Calculated properties

compound & symmetry & method & result \\
\hline
ScCo4P2 & P42/mnm & PBEsol & theoretical density 7.06 g/cm³; density of states at the Fermi energy 0.94 per eV per atom \\
Rb2Li8Be2O7 & P-1 & a learned potential, on a structure that the potential relaxed and DFT didn't & mean atomic volume of the structure optimised with a machine-learned potential and not with DFT 10.72 Å^3/atom; MLFF formation energy E_form of the MLFF-optimised structure without DFT re-optimisation -2.131 eV/atom; MLIP energy above competing phases (MLIP-relaxed structure, no DFT relaxation) 69 meV per atom \\
Mn2CsAsPo & P4/mmm, #123 & r2SCAN+rVV10 & atomic volume 29.8 Å^3/atom \\
CsTlBr3 (cesium thallium bromide) & Fm-3m, #225 & HSEsol & formation energy per atom -1.22 eV/atom \\
KTiF4 (potassium titanium fluoride) & Amm2, #38 & r2SCAN+U & maximum local magnetic moment 0.68 μ_B; saturation magnetization 0.00 T; ferromagnetic stabilization energy relative to the lowest competing magnetic order -21 meV per magnetic atom \\
LiNiIn2 & Fm-3m & r2SCAN & theoretical density 7.64 g/cm³; signed distance to the hull of all other phases (positive above) 27 meV per atom; atomization energy per atom 3.03 eV/atom; density of states at the Fermi energy 0.25 per eV per atom \\
KScS2O8 & P-3, #147 & r2SCAN & signed distance to the hull of all other phases (positive above) -20 meV per atom \\
HgPbOCl2 & Pmma, #51 & HSE06 & magnetic moment 0.00 μB/atom \\
LaIrPtSi & Cmcm & r2SCAN & atomic volume 19.4 Å^3/atom \\
AuAsTe & Pca2_1, #29 & r2SCAN+D4 & atomic volume 26.0 Å^3/atom \\
Cs2Si2S5 & I-42m, #121 & HSE06 & calculated smallest direct gap 3.88 eV \\
MgCuP & Pnma & PBE & atomic volume 15.0 Å^3/atom \\
PbGe2O6 & P-31m, #162 & AFQMC on cohesion (against r2SCAN) & cohesive energy correction ΔE_coh from AFQMC 0.08 eV/atom \\
Cs3CdCl5 (cesium cadmium chloride) & I4/mcm, #140 & PBE & theoretical density 3.30 g/cm³; signed distance to the hull of all other phases (positive above) 3 meV per atom; atomization energy per atom 2.87 eV/atom \\
NaYVO4 (sodium yttrium vanadium oxide) & P4/nmm, #129 & r2SCAN+U & theoretical density 4.34 g/cm³; signed distance to the hull of all other phases (positive above) 56 meV per atom \\
LaUO4 (lanthanum uranium oxide) & C2/c, #15 & PBE & magnetic moment 0.17 μB/atom \\
YMgCo4 intermetallic & F-43m, #216 & PBE & calculated energy band gap 0.00 eV \\
CsCrF4 & P-62m & r2SCAN+U+rVV10 & maximum local magnetic moment 2.34 μ_B; saturation magnetization 0.00 T; ferromagnetic stabilization energy relative to the lowest competing magnetic order -17 meV per magnetic atom \\
rutile palladium(IV) oxide & - & HSE06 & magnetic moment 0.00 μB/atom \\
Co3P & I-4 & PBE & atomic volume 10.8 Å^3/atom \\
A15 V3Ga & Pm-3n & PBE & maximum local magnetic moment 0.17 μ_B; saturation magnetization 0.15 T; magnitude of the spin polarisation P at the Fermi energy 8 %; ferromagnetic stabilization energy relative to the lowest competing magnetic order 1 meV per magnetic atom \\
ScMnCoRh intermetallic & F-43m, #216 & r2SCAN & magnetic moment 1.15 μB/atom \\
CsFeSnTe3 (cesium iron tin telluride) & Fmmm, #69 & r2SCAN+rVV10 & atomic volume 36.6 Å^3/atom \\
Eu3IF5 & P-6m2, #187 & r2SCAN+rVV10 & maximum local magnetic moment 6.74 μ_B; saturation magnetization 1.56 T; ferromagnetic stabilization energy relative to the lowest competing magnetic order 1 meV per magnetic atom \\